Calculated properties

Q: What does hybrid DFT (HSE06) give for CdHg₃S₂Te₂ (No. 38)?
A: The calculated largest energy gap near the Fermi level is 0.256 eV and the calculated gap between the highest occupied and lowest unoccupied levels is 0.256 eV.

Task: estimate the hybrid DFT (HSE06) result for the Ca_K defect in Bi₂CuKS₄ (No. 4) (1/4 substitution).
Answer: calculated largest energy gap near the Fermi level 1.167 eV and calculated gap between the highest occupied and lowest unoccupied levels 0.000 eV